First-principles data

r²SCAN predicts that ordered Hf0.5Ti0.5O2 in P21/m has an average Ti-site bond length (7 nearest neighbors) of 2.074 angstrom.